Calculated properties

| Formula | Symmetry | Case | Method | Result |
|---|---|---|---|---|
| tetragonal Pt2RhTi3 | P4/mmm, #123 | - | r²SCAN | density of electronic states g(E) within roughly 0.2 eV on either side of the Fermi level 1.062 states/eV per atom; Drude plasma energy ħω_p averaged over directions 5.383 eV; ħω_p,ab 5.102 eV; ⟨ρλ⟩ (orientational average) 7.308 10⁻¹⁶ Ω m²; bulk resistivity × MFP, basal plane 7.296 10⁻¹⁶ Ω m²; ρ_0λ along c 7.332 10⁻¹⁶ Ω m² |
| orthorhombic ZrGe | Cmcm, #63 | biaxially strained by -1.5% in the (001) plane | SCAN | density of electronic states g(E) within roughly 0.2 eV on either side of the Fermi level 0.307 states/eV per atom; mean carrier speed at the Fermi energy 4.599 10⁵ m/s; strain-induced change in total energy 6.241 meV per atom; average in-plane normal stress (+ tensile, − compressive) -3.630 GPa |
| orthorhombic Sc4As3S | Cmmm, #65 | - | WC | density of electronic states g(E) within roughly 0.2 eV on either side of the Fermi level 0.245 states/eV per atom |
| Mg2Pt3As | R-3m | on the lattice of Mg2Ni3As | MS-PBEl | density of electronic states g(E) within roughly 0.2 eV on either side of the Fermi level 0.285 states/eV per atom |
| tetragonal PbCu2BeSe4 | I-42m, #121 | in the unit cell of BeCu2GeSe4 | GGA-PBEsol | density of electronic states g(E) within roughly 0.2 eV on either side of the Fermi level 0.305 states/eV per atom |
| orthorhombic Sn2InPtBa | Imm2, #44 | - | r2SCAN+D3(BJ)+SOC | density of electronic states g(E) within roughly 0.2 eV on either side of the Fermi level 0.390 states/eV per atom |
| hexagonal MoYC2 | P63/mmc, #194 | - | WC | density of electronic states g(E) within roughly 0.2 eV on either side of the Fermi level 0.421 states/eV per atom |
| tetragonal AlInNbHf | P4mm, #99 | - | MS2 | density of electronic states g(E) within roughly 0.2 eV on either side of the Fermi level 0.467 states/eV per atom; mean carrier speed at the Fermi energy 4.220 10⁵ m/s |